Calculated properties

| crystal | symmetry | case | theory | remark | result |
|---|---|---|---|---|---|
| cubic AuIn$_{5}$S$_{8}$ | No. 216 | - | PBEsol | doubtful | density of states within about 0.4 eV of the Fermi level 0.053 states/eV per atom |
| monoclinic GeSi$_{9}$C$_{2}$ | No. 8 | - | r2SCAN | - | lattice constant a 18.70 Å; lattice constant b 3.589 Å; lattice constant c 6.286 Å; density 2.916 g/cm³; mean distance to the nearest neighbour 2.079 Å; β of the conventional cell 109.4 ° |
| trigonal BAl$_{2}$N$_{3}$ | No. 156 | - | PBEsol | - | density 3.291 g/cm³; mean distance to the nearest neighbour 1.722 Å; lattice constant a 2.940 Å; lattice constant c 7.202 Å; mean distance from the B site to its 4 nearest neighbours 1.712 Å |
| Li6CSe | P-6m2 | at 6 GPa | PBEsol | - | lattice constant a 3.891 Å; density 2.402 g/cm³; mean distance to the nearest neighbour 2.104 Å; shortest distance from Li to its first shell of neighbours 2.017 Å; longest distance from Li to its first shell of neighbours 2.463 Å; change in volume -11.79 % |